First-principles data

amorphous HfO2 with 6.7 F per nm², surface Hf atom (bonded to 5 O and F, and to Cl of the adsorbate; 3.2 Å below the adsorbate-free surface's top heavy atom) beside reacted MoO2Cl2 (split into ClMoO2 (on Hf and O) and Cl (on Hf)), coverage 0.84 per nm² / r2SCAN ΔSCF on r2SCAN+rVV10 geometries (remark: its lab check passed, but had no case like this; one small patch, and a learned potential made the glass; the surface is metastable, as it has a lower form; other products may be lower; less sure for a transition metal in a compound) / E_B(Hf 4f7/2) − E_B(substrate Hf 4f7/2): 0.26 eV / Hf 4f7/2 initial-state shift vs. the substrate line: 0.23 eV / final-state (screening) contribution to the Hf 4f7/2 binding energy shift from the substrate line: 0.03 eV